{"formula": "(100)-oriented Ag2MgGeSe4 surface", "sg": "I-4", "case": "d_slab = 14.8 Å", "xc": "PBEsol", "ionisation energy [eV]": 5.96}
{"formula": "(10-10)-oriented MnBaP2Se8 surface", "sg": "P-3", "case": "d_slab = 10.5 Å", "xc": "HSE12s", "ionisation energy [eV]": 6.19}
{"formula": "BaPb2C2O6F2", "sg": "R-3m", "case": "sheet, 3 layers", "xc": "rVV10", "ionisation energy [eV]": 5.30}
{"formula": "PdGeSe4", "case": "ultrathin sheet", "xc": "r2SCAN+rVV10", "ionisation energy [eV]": 5.85}
{"formula": "Pb2CaBr6", "case": "neutral vacant bromine site (Va_Br) (next to 1 Ca and 2 Pb) in a sheet, calculated in a cell of 27 atoms", "xc": "r2SCAN+rVV10", "remark": "doubtful", "ionisation energy [eV]": 5.14}
{"formula": "CuBiSeTe", "case": "neutral Se-on-Te antisite in a sheet, 32-atom cell", "xc": "PBEsol", "ionisation energy [eV]": 4.96}
{"formula": "AuHS", "sg": "Aem2", "case": "sheet, 1 layer", "xc": "rVV10", "ionisation energy [eV]": 4.77}
{"formula": "(11-20)-oriented rhombohedral barium cerate surface", "sg": "R-3c", "case": "d_slab = 12.5 Å", "xc": "r2SCAN", "ionisation energy [eV]": 5.20}